At the transition-state theory on HSE06-D3(BJ)//r2SCAN+rVV10 level, the reaction Ru(tmm)(CO)3 → Ru(tmm)(CO)2* + CO (Ru(tmm)(CO)3 = tricarbonyl(trimethylenemethane)ruthenium) at a full inhibitor layer of CF3COOH (bound by CF3COOH + OH* → C2O2F3* + H2O; 3.4 per nm²) on non-crystalline SiO$_2$ with 4.1 surface OH groups per square nanometer (1.45 nm² supercell, gas pressure 10 Pa) (remark: not checked against measurements; an unconfirmed saddle; one patch of a glass that a learned potential made; the separated products may be too high; the slab has a lower form; with estimated vibrations) shows a log10 of the net rate per site in s⁻¹, ignoring competing reactions (150 °C) of -23.5, a log10 of the net rate per site in s⁻¹, ignoring competing reactions (250 °C) of -19.4 and a log10 of the net rate per site in s⁻¹, ignoring competing reactions (350 °C) of -16.5.